DFT results

| formula | symmetry | case | functional | remark | electron affinity (EA) [eV] |
|---|---|---|---|---|---|
| Al3AsInSb3 (010) surface | Cm, #8 | 8.7 Å film | r2SCAN | - | 3.99 |
| Mg2O3Sr (010) surface | Immm, #71 | 4.1 Å film | PBEsol | - | 1.85 |
| Br2CaH2O2Pb (010) surface | Cm, #8 | 5.8 Å film | HSEsol | - | 2.93 |
| Cd4SSe2Te (100) surface | I-42m, #121 | 6.1 Å film | r2SCAN | - | 3.67 |
| AuFrSe (100) surface | Cmcm, #63 | 14.6 Å film | TASK | - | 0.93 |
| Ag2Cr2S6Si (010) surface | C2/m, #12 | 15.4 Å film | HSE12 | not the ground state | 4.07 |
| GeBi2Se4 | R-3m | sheet, 2 layers | HSE06 | - | 4.84 |
| Cd4HgS4Se (100) surface | Imm2, #44 | 8.3 Å film | optB88-vdW | - | 4.64 |
| BeHgZn3Te5 | Imm2 | (100) surface, 8.5 Å film | r2SCAN | - | 3.64 |
| Fr2I5Tl3 (010) surface | C2/m, #12 | 10.1 Å film | r2SCAN | - | 1.63 |
| Br2Cd | R-3m, #166 | nanosheet, 3 layers | r2SCAN+D3(BJ) | - | 3.93 |
| Cd5SSe4 (100) surface | I-4, #82 | 9.5 Å film | HSE06 | - | 4.47 |
| Cu2S3SeSiZn (010) surface | Cm, #8 | 3.7 Å film | r2SCAN+D3(BJ) | - | 3.38 |
| LaAl3O6 | C2/c | (001) surface, 5.4 Å film | MS1 | - | 1.27 |
| Hg3STe2 | Cmc21 | (100) surface, 13.4 Å film | LDA | - | 4.60 |
| ClHORb2 (100) surface | P21/m, #11 | 12.5 Å film | sX-LDA | - | 1.10 |
| AlGa4P5 (11-20) surface | R3m, #160 | 3.8 Å film | PBEsol | - | 3.84 |
| BaCl4Zn (001) surface | Pbcn, #60 | 6.8 Å film | PBEsol | - | 2.98 |
| La2CrO6 | C2/c | (001) surface, 16.0 Å film | optB88-vdW | - | 3.19 |
| F6MgMo | C2/m, #12 | nanosheet, 2 layers | HLE16 | - | 9.00 |
| BaSb2Zn2 (010) surface | Pnma, #62 | 9.0 Å film | EV93 | - | 2.48 |
| CaN2Sn (10-10) surface | R-3m, #166 | 9.5 Å film | r2SCAN | - | 4.73 |
| Ba2SeTe (11-20) surface | R-3m, #166 | 9.5 Å film | r2SCAN | - | 2.04 |
| Ag2Ba2Se5Th (100) surface | C2/m, #12 | 12.7 Å film | HSE03 | - | 3.01 |